Simulation summary

Task: estimate the RPBE on rescaled rev-vdW-DF2 geometries result for one Ge atom filling a single Ni vacancy 4.3 Å beneath the Al-terminated (100) facet of NiAl (remark: the same calculation in rev-vdW-DF2 missed its lab check on pure metals; the clean slab may be magnetic; run without spin, though it may be magnetic).
Answer: substitution energy (Ge taken from solid Ge, Ni returned to ferromagnetic solid Ni) 2.48 eV

Task: estimate the rev-vdW-DF2 result for P_Mo in the first atomic plane of stepped Mo(321) (remark: this method missed its lab check on pure metals).
Answer: substitution energy (P taken from gaseous PH3 minus 3/2 H2, Mo returned to solid Mo) -2.83 eV and segregation energy (from the like site 4.0 Å deep, negative if this site is favored) -2.66 eV

Task: estimate the rev-vdW-DF2 result for a single Ga_Si defect 2.5 Å beneath the Si-terminated t-WSi2(112) surface (remark: this method missed its lab check on pure metals).
Answer: substitution energy (Ga taken from gaseous GaH3 minus 3/2 H2, Si returned to solid Si) -0.78 eV and segregation energy (from the like site 4.4 Å deep, negative if this site is favored) 0.07 eV

Q: What does r2SCAN+rVV10 on rescaled rev-vdW-DF2 geometries give for a single boron solute atom on a substitutional site 3.6 Å below the (100) surface of copper (remark: the same calculation in rev-vdW-DF2 missed its lab check on pure metals)?
A: The substitution energy (B taken from gaseous BH3 minus 3/2 H2, Cu returned to solid Cu) is 0.81 eV and the segregation energy (from the like site 5.4 Å deep, negative if this site is favored) is 0.03 eV.

Q: What does PBEsol on r2SCAN geometries give for Mo_Ta in a-Ta4N (average over sites) (remark: not checked against measurements; a learned potential made the glass)?
A: The substitution energy (against bulk Mo and bulk Ta) is 0.27 eV.

Task: estimate the r2SCAN+rVV10 on rescaled rev-vdW-DF2 geometries result for Sc-substituted C54-TiSi2(111) (Si-terminated, one Si → Sc, site depth 4.4 Å) (a < b < c setting) (remark: the same calculation in rev-vdW-DF2 missed its lab check on pure metals; the clean surface is partly reconstructed).
Answer: substitution energy (Sc taken from solid Sc, Si returned to solid Si) 0.96 eV

Task: estimate the rev-vdW-DF2 result for As in place of one Si atom 3.1 Å below the Ni-terminated δ-Ni2Si(100) surface (axes b < a < c) (remark: this method missed its lab check on pure metals; the clean slab may be magnetic; run without spin, though it may be magnetic).
Answer: substitution energy (As taken from gaseous AsH3 minus 3/2 H2, Si returned to solid Si) 0.21 eV

Task: estimate the r2SCAN+rVV10 on rescaled rev-vdW-DF2 geometries result for the Si-terminated NiSi2(111) slab with Mg substituted at one Si site 4.6 Å below the surface (remark: the same calculation in rev-vdW-DF2 missed its lab check on pure metals).
Answer: substitution energy (Mg taken from solid Mg, Si returned to solid Si) -0.33 eV

Q: What does RPBE on rescaled rev-vdW-DF2 geometries give for O substituting for one Si atom at a depth of 4.2 Å in Si-terminated RhSi(011) (MnP structure) (unit cell with b < a < c, O leaves the site during geometry optimization) (remark: the same calculation in rev-vdW-DF2 missed its lab check on pure metals)?
A: The substitution energy (O taken from gaseous H2O minus H2, Si returned to solid Si) is 4.10 eV.

Task: estimate the r2SCAN+rVV10 on rescaled rev-vdW-DF2 geometries result for the NiSi(010) slab with one P atom substituted at the Si site 5.0 Å below its Ni/Si-terminated surface (axes chosen so that b < a < c) (remark: the same calculation in rev-vdW-DF2 missed its lab check on pure metals).
Answer: substitution energy (P taken from gaseous PH3 minus 3/2 H2, Si returned to solid Si) -0.07 eV

Task: estimate the PBEsol on r2SCAN geometries result for Ga_Ta in a-Ta2N (average over sites) (remark: not checked against measurements; a learned potential made the glass).
Answer: substitution energy (against bulk Ga and bulk Ta) 1.58 eV

Q: What does rev-vdW-DF2 give for one W atom filling a single Mo vacancy 4.1 Å beneath the Si-terminated (110) facet of Mo3Si (remark: this method missed its lab check on pure metals)?
A: The substitution energy (W taken from solid W, Mo returned to solid Mo) is 0.35 eV.

Q: What does BEEF-vdW on rescaled rev-vdW-DF2 geometries give for one Zr atom filling a single Co vacancy 0.7 Å beneath the Si-terminated (111) facet of CoSi2 (remark: the same calculation in rev-vdW-DF2 missed its lab check on pure metals; the thin clean slab is slightly more stable with its upper planes slid)?
A: The substitution energy (Zr taken from solid Zr, Co returned to ferromagnetic solid Co) is 0.65 eV.

Q: What does PBEsol on r2SCAN geometries give for Rh on Ru's site in amorphous Ru50Ti50 (mean over sites) (remark: not checked against measurements; a learned potential made the glass)?
A: The substitution energy (against bulk Rh and bulk Ru) is -0.49 eV.

Q: What does rev-vdW-DF2 give for one Ag atom in Pd(100) (substitutional site, top surface layer) (remark: this method missed its lab check on pure metals)?
A: The substitution energy (Ag taken from solid Ag, Pd returned to solid Pd) is -0.40 eV and the segregation energy (from the like site 3.9 Å deep, negative if this site is favored) is -0.39 eV.

Q: What does BEEF-vdW on rescaled rev-vdW-DF2 geometries give for In in place of one Mo atom 3.1 Å below the Si-terminated tetragonal MoSi2(112) surface (remark: the same calculation in rev-vdW-DF2 missed its lab check on pure metals; metastable, as a structure with a displaced host atom lies lower)?
A: The substitution energy (In taken from gaseous InH3 minus 3/2 H2, Mo returned to solid Mo) is 2.13 eV and the segregation energy (from the like site 5.0 Å deep, negative if this site is favored) is -0.60 eV.